{"compound": "amorphous SiO2 structure of typical density obtained via bond-switching moves", "system": "reaction Si-O + H2 → Si-H + H-O of one molecule with one Si-O bond, attack at the Si of one SiO4 unit, 1.64 Å bond picked for low final-state energy, leaving O shared by 2 Si with a bridging angle of 143°", "method": "r²SCAN+rVV10", "remark": "this method missed its lab check on reaction energies; the glass is a bond-switching model", "reaction free energy ΔG (T = 25 °C, p = 1 bar for each gas) [eV]": 0.77, "reaction free energy ΔG (T = 400 °C, p = 1 bar for each gas) [eV]": 1.22, "reaction free energy ΔG (T = 900 °C, p = 1 bar for each gas) [eV]": 1.83}
{"compound": "glassy As2Se3", "system": "reaction As-Se + NH3 → As-NH2 + H-Se of one molecule with one As-Se bond, site selected as typical, As–Se distance 2.41 Å, first shell of 3 Se for the attacked As and 2 As for the leaving Se, As–Se–As = 94°", "method": "r²SCAN+rVV10", "remark": "this method missed its lab check on reaction energies; a learned potential made the glass", "reaction free energy ΔG (T = 25 °C, p = 1 bar for each gas) [eV]": 1.63, "reaction free energy ΔG (T = 400 °C, p = 1 bar for each gas) [eV]": 2.18, "reaction free energy ΔG (T = 900 °C, p = 1 bar for each gas) [eV]": 2.87}
{"compound": "a-Si:H with 10 at.% H (H12Si108 model)", "system": "reaction Si-H + H2S → Si-SH + H2 of one molecule with one Si-H bond, at one typical 1.49 Å bond, attacked Si bonded to 1 H and 3 Si, leaving H bonded to 1 Si", "method": "r²SCAN+rVV10", "remark": "this method missed its lab check on reaction energies; a learned potential made the glass; some cells of the glass have a lower form", "free energy change of the reaction at 25 °C with the by-product evolved as gas and every gaseous species at 1 bar [eV]": 0.45, "free energy change of the reaction at 400 °C with the by-product evolved as gas and every gaseous species at 1 bar [eV]": 0.60, "free energy change of the reaction at 900 °C with the by-product evolved as gas and every gaseous species at 1 bar [eV]": 0.75}
{"compound": "amorphous Nb2O5", "system": "reaction Nb-O + NH3 → Nb-NH2 + H-O of one molecule with one Nb-O bond, at one 1.86 Å bond picked for a low product, with the attacked Nb bonded to 5 O, and the leaving O to 2 Nb at an angle of 110° to the bond", "method": "r²SCAN+rVV10", "remark": "this method missed its lab check on reaction energies; a learned potential made the glass; other bonds change too; the search is unsure in glasses with a metal; the attacked bond doesn't fully break; counted from a lower form of the glass", "reaction free energy ΔG (T = 25 °C, p = 1 bar for each gas) [eV]": -0.50, "reaction free energy ΔG (T = 400 °C, p = 1 bar for each gas) [eV]": 0.13, "reaction free energy ΔG (T = 900 °C, p = 1 bar for each gas) [eV]": 0.91}